| Compound | Case | Method | Remark | Net s spin on the atom (in its PAW sphere) [electrons] | Net p spin on the atom (in its PAW sphere) [electrons] | Net d spin on the atom (in its PAW sphere) [electrons] |
|---|---|---|---|---|---|---|
| low-density a-InGaZnO$_{4}$ model with ρ = 5.53 g·cm⁻³ | Zn atom (neighbours O at 1.90, 1.94, 2.03 and 2.09 Å; nearest metal In at 2.92 Å; 4.38 Å from the defect) at an O vacancy holding one H (charge 0; as H on metal; the missing O was bonded to 2 In, 1 Ga and 1 Zn; nearest metals Zn at 1.6 Å, In at 2.1 Å, In at 2.7 Å, Ga at 3.2 Å and Zn at 3.5 Å) | LAK on r2SCAN geometries | a learned potential made the glass; this form is never the stable one in HSE06 | 0.001 | 0.001 | 0.002 |